Calculated properties

Task: estimate the SOGGA11 result for B₈AsP₃Sb₄ (C2).
Answer: theoretical smallest direct gap 0.624 eV